DFT results

r²SCAN predicts that Zr2Zn3 [Cmcm, #63] has a calculated band gap of 0.0 eV.

r²SCAN+SOC predicts that a (001)-oriented surface of Ba3Sr [Cmcm, #63] (10.3 Å thick film) has a calculated band gap of 0.0 eV.